First-principles data

Within HSE06 (relaxed in HSE06), H_i in a-In-Ga-Zn-O (In:Ga:Zn = 5:1:3) (mean over samples, Fermi level at the conduction band minimum, against ½H2) (remark: a learned potential made the glass; the activation energy is too high, to judge by measurements) is found to have a sum of the lowest formation energy and the long-range migration barrier, charge +1 of -0.04 eV. H_i defect in amorphous Ga-Zn oxide, cation ratio Ga:Zn = 1:1 (162-atom sample no. 5, Fermi level at the conduction band minimum, against ½H2) was studied in r²SCAN (remark: a learned potential made the glass; the activation energy is too high, to judge by measurements), where its sum of the lowest formation energy and the long-range migration barrier, charge +1 equals 0.46 eV. Within HSE06, H_i in a-In-Ga-Sn-O (In:Ga:Sn = 4:1:1) (155-atom sample no. 4, Fermi level at the conduction band minimum, against ½H2) (remark: a learned potential made the glass; the activation energy is too high, to judge by measurements on In-Ga-Zn oxides) is found to have a sum of the lowest formation energy and the long-range migration barrier, charge +1 of -0.03 eV. Within r²SCAN, H_i defect in amorphous In-Ga oxide, cation ratio In:Ga = 1:5 (180-atom sample no. 4, Fermi level at the conduction band minimum, against ½H2) (remark: a learned potential made the glass; the activation energy is too high, to judge by measurements) is found to have a sum of the lowest formation energy and the long-range migration barrier, charge +1 of 0.60 eV. Within HSE06, H_i defect in amorphous In-Sn oxide, cation ratio In:Sn = 5:1 (mean over samples, Fermi level at the conduction band minimum, against ½H2) (remark: a learned potential made the glass; the activation energy is too high, to judge by measurements on In-Ga-Zn oxides) is found to have a sum of the lowest formation energy and the long-range migration barrier, charge +1 of -0.38 eV. Within r²SCAN, interstitial H in amorphous In-Ga-Zn oxide (In:Ga:Zn = 3:1:2) (168-atom sample no. 2, Fermi level at the conduction band minimum, against ½H2) (remark: a learned potential made the glass; the activation energy is too high, to judge by measurements) is found to have a sum of the lowest formation energy and the long-range migration barrier, charge +1 of -0.17 eV. Within HISS, interstitial H in amorphous In-Hf-Zn oxide (In:Hf:Zn = 3:1:2) (145-atom sample no. 4, Fermi level at the conduction band minimum, against ½H2) (remark: a learned potential made the glass; the activation energy is too high, to judge by measurements on In-Ga-Zn oxides) is found to have a sum of the lowest formation energy and the long-range migration barrier, charge +1 of 0.78 eV. H_i in a-In-Ga-Zn-O (In:Ga:Zn = 4:2:3) (168-atom sample no. 5, Fermi level at the conduction band minimum, against ½H2) was studied in HSE06 (remark: a learned potential made the glass; the activation energy is too high, to judge by measurements), where its sum of the lowest formation energy and the long-range migration barrier, charge +1 equals 0.19 eV. Within HISS, interstitial H in amorphous In-Ga-Zn oxide (In:Ga:Zn = 1:2:1) (171-atom sample no. 3, Fermi level at the conduction band minimum, against ½H2) (remark: a learned potential made the glass; the activation energy is too high, to judge by measurements) is found to have a sum of the lowest formation energy and the long-range migration barrier, charge +1 of 0.88 eV.